tetragonal Ti2CaSrN4 (No. 99); PET-OMat-S (machine-learned potential); stiffness matrix element C44 48.90 GPa; ν_VRH 0.330
trigonal Pt3SnS6Se2 (No. 156); MACE-MPA-0+D3(BJ) (machine-learned potential); stiffness matrix element C44 13.24 GPa; ν_VRH 0.304
tetragonal Pd2SrSiSb (No. 107); SevenNet-0 (machine-learned potential); stiffness matrix element C44 11.33 GPa; ν_VRH 0.408; polycrystalline longitudinal sound velocity 3.848 km s⁻¹; transverse elastic wave velocity in the polycrystal 1.516 km s⁻¹; ΘD (elastic) 184.1 K
tetragonal Hf2SrBa2O7 (No. 139); PET-MAD-S 1.6 (machine-learned potential); stiffness matrix element C44 59.72 GPa; ν_VRH 0.254; polycrystalline longitudinal sound velocity 5.609 km s⁻¹; transverse elastic wave velocity in the polycrystal 3.221 km s⁻¹; ΘD (elastic) 427.2 K
trigonal LaBaNaBr6 (No. 143); MACE-MPA-0 (machine-learned potential); stiffness matrix element C44 16.91 GPa; ν_VRH 0.303; polycrystalline longitudinal sound velocity 3.125 km s⁻¹; transverse elastic wave velocity in the polycrystal 1.662 km s⁻¹; ΘD (elastic) 175.4 K
hexagonal zinc selenide, 1 GPa; PET-OMAD-S (machine-learned potential); stiffness matrix element C44 24.04 GPa; ν_VRH 0.317; polycrystalline longitudinal sound velocity 4.428 km s⁻¹; transverse elastic wave velocity in the polycrystal 2.293 km s⁻¹; ΘD (elastic) 272.6 K [experiment: ZnSe (F-43m) at ambient pressure: longitudinal speed of sound 4.58 km/s, transverse speed of sound 2.46 km/s, Debye temperature 273 K; ZnSe (zinc blende, F-43m) at ambient pressure: Poisson's ratio 0.28]
rhombohedral Ge3C (No. 160); PET-OMAD-S (machine-learned potential); stiffness matrix element C44 49.80 GPa; ν_VRH 0.273; empirical Vickers hardness estimate 7.694 GPa; polycrystalline longitudinal sound velocity 5.373 km s⁻¹; transverse elastic wave velocity in the polycrystal 3.004 km s⁻¹; ΘD (elastic) 387.9 K
rhombohedral Y4Sr2BaO9 (No. 146); PBEsol; stiffness matrix element C44 36.83 GPa; highest zone-center phonon frequency of the computed cell 632.7 cm⁻¹; mixing energy relative to Sr3Y4O9 and Ba3Y4O9 in the R3 structure 1.301 meV/atom; ν_VRH 0.316; polycrystalline longitudinal sound velocity 5.888 km s⁻¹; transverse elastic wave velocity in the polycrystal 3.053 km s⁻¹
hexagonal W3NbCN3 (No. 187); PET-OMAD-S (machine-learned potential); stiffness matrix element C44 178.3 GPa; ν_VRH 0.281; polycrystalline longitudinal sound velocity 6.504 km s⁻¹; transverse elastic wave velocity in the polycrystal 3.590 km s⁻¹; ΘD (elastic) 547.9 K
HfRhBi (F-43m); N12; stiffness matrix element C44 56.46 GPa; ν_VRH 0.315; polycrystalline longitudinal sound velocity 4.082 km s⁻¹; transverse elastic wave velocity in the polycrystal 2.123 km s⁻¹; ΘD (elastic) 255.6 K
LiBiCl6 (P312); PET-MAD-S 1.6 (machine-learned potential); stiffness matrix element C44 3.53 GPa; ν_VRH 0.292; polycrystalline longitudinal sound velocity 2.698 km s⁻¹; transverse elastic wave velocity in the polycrystal 1.463 km s⁻¹; ΘD (elastic) 165.6 K
rhombohedral HfSc2PbO6 (No. 146); MACE-MPA-0 (machine-learned potential); stiffness matrix element C44 52.03 GPa; ν_VRH 0.320; polycrystalline longitudinal sound velocity 5.550 km s⁻¹; transverse elastic wave velocity in the polycrystal 2.854 km s⁻¹; ΘD (elastic) 400.5 K
rhombohedral LaCsO2 (No. 166); PET-MAD-S 1.6 (machine-learned potential); stiffness matrix element C44 32.15 GPa; ν_VRH 0.256; polycrystalline longitudinal sound velocity 4.658 km s⁻¹; transverse elastic wave velocity in the polycrystal 2.669 km s⁻¹; ΘD (elastic) 319.7 K
NbRhCo4 (F-43m); PBEsol; stiffness matrix element C44 101.0 GPa; maximum atom-resolved spin moment 1.399 Bohr magnetons; ν_VRH 0.321; polycrystalline longitudinal sound velocity 6.112 km s⁻¹; transverse elastic wave velocity in the polycrystal 3.138 km s⁻¹; ΘD (elastic) 457.5 K
tetragonal Ga2CaSiN4 (No. 121); SevenNet-l3i5 (machine-learned potential); stiffness matrix element C44 116.4 GPa; ν_VRH 0.297; polycrystalline longitudinal sound velocity 7.164 km s⁻¹; transverse elastic wave velocity in the polycrystal 3.848 km s⁻¹; ΘD (elastic) 557.0 K
tetragonal Ag2MgGeS4 (No. 121); PET-OMAD-S (machine-learned potential); stiffness matrix element C44 24.85 GPa; ν_VRH 0.373; polycrystalline longitudinal sound velocity 4.534 km s⁻¹; transverse elastic wave velocity in the polycrystal 2.038 km s⁻¹; ΘD (elastic) 245.1 K